Calculated properties

SnHf4O9 (C2, monoclinic) / DD-RSH-CAM / calculated band-gap energy: 5.75 eV
MnFe2Al3 (P4/mmm, tetragonal), P = 4 GPa / PBEsol+DMFT / calculated band-gap energy: 0.00 eV
wurtzite cadmium(II) selenide, +1.5% axial strain in the [11-20] direction / hybrid DFT (HSE06) / calculated band-gap energy: 1.53 eV; vs experimental value: unstrained CdSe (hexagonal, P63mc): band gap = 1.7 eV
Li2HgPbO4 (I-42m, tetragonal) / hybrid DFT (HSE06) / calculated band-gap energy: 1.63 eV
hafnon (hafnium(IV) silicate) / WC / calculated band-gap energy: 5.34 eV; vs experimental value: HfSiO4 (amorphous): band gap = 6.0 eV
Pb4Cd2Se3Te3 (Cm, monoclinic) / SOGGA / calculated band-gap energy: 0.25 eV
In4GaP4As (Imm2, orthorhombic) / HSE12s / calculated band-gap energy: 1.27 eV
ordered Sn0.5Ge1.5C (P3m1, trigonal), (0001) plane strained biaxially by -0.8% / r2SCAN+D3(BJ) / calculated band-gap energy: 0.00 eV
MgCdGe2As4 (I-4, tetragonal) / hybrid DFT (HSE06) / calculated band-gap energy: 1.06 eV
LaAu2In2 (I4/mmm, tetragonal) / DFT-PBEsol / calculated band-gap energy: 0.00 eV
Cd3Nb2O8 (C2/m, monoclinic) / mTASK / calculated band-gap energy: 5.04 eV
TiWGe (I4mm, tetragonal) / hybrid DFT (HSE06) / calculated band-gap energy: 0.00 eV
RbLiCdTe2 (I-4m2, tetragonal) / DD-PBE0 / calculated band-gap energy: 2.34 eV
Al2BiSbO8 (Cmmm, orthorhombic) / r2SCAN+rVV10 / calculated band-gap energy: 1.06 eV
HfMnRuRh (F-43m, cubic) / PBEsol+DMFT / calculated band-gap energy: 0.00 eV
Ca4Pd4LiZn (C2/m, monoclinic) / hybrid DFT (HSE06) / calculated band-gap energy: 0.00 eV
Ca6S5Se (C2/m), at 4 GPa / PBEsol+D3(BJ) / calculated band-gap energy: 2.10 eV
tetragonal Fe2B (I4/mcm), at 4 GPa / hybrid DFT (HSE06) / calculated band-gap energy: 0.00 eV; vs experimental value: Fe2B (I4/mcm) at ambient pressure: band gap = 0 eV (a metal, no gap)
cadmium thiogallate (CdGa2S4) / DFT (r2SCAN) / calculated band-gap energy: 2.72 eV; vs experimental value: band gap = 3.44 eV (single crystal, photoelectric measurements)
Nb2PtNi (Cmmm, orthorhombic) / vdW-DF2 / calculated band-gap energy: 0.00 eV
Bi3AsSe6 (R3m, rhombohedral) / HSEsol / calculated band-gap energy: 0.49 eV
NaLiBF5 (C2/c, monoclinic) / DSH / calculated band-gap energy: 14.38 eV
CdHg2Se2Te (Imm2, orthorhombic), constrained to the MgHg2Se2Te lattice / DFT (LDA) / calculated band-gap energy: 0.00 eV
K3NaN4F2 (Cm, monoclinic) / DFT (r2SCAN) / calculated band-gap energy: 0.00 eV
GeBr4 (I-42m) / DFT (LDA) / calculated band-gap energy: 2.87 eV
NiAs-type magnesium selenide (P6_3/mmc, hexagonal) / TASK / calculated band-gap energy: 4.75 eV; vs experimental value: MgSe (zincblende, F-43m): band gap = 4.0 eV
Sn2STe3 (P-3m1), on the lattice of Mo2STe3 / DFT (r2SCAN) / calculated band-gap energy: 0.00 eV
ScIn2AlN4 (R-3m, rhombohedral), under biaxial strain of +3.6% in the (0001) plane, other dimensions fixed / DD-PBE0 / calculated band-gap energy: 2.03 eV
CsKBe2Br6 (Cm, monoclinic), (100) plane strained biaxially by -1.5% / GLLB-SC / calculated band-gap energy: 8.14 eV
Mg2Cd2Hg2TeS5 (C2, monoclinic) / rMGGAC / calculated band-gap energy: 1.78 eV
GaBi (gallium bismide) (Fm-3m, cubic) / HISS / calculated band-gap energy: 0.00 eV
Cs2K2BeSb2 (R-3m, rhombohedral), constrained to the Cs2K2BeAs2 lattice / hybrid DFT (HSE06) / calculated band-gap energy: 1.81 eV